Benchmark for Be15Zr6Ni8 (Fm-3m)

Lattice constant a
- calculated, DFT (PBE): 11.03 Å
- measured: 11.06 Å (G phase, Mg6Cu16Si7 type, nominal composition)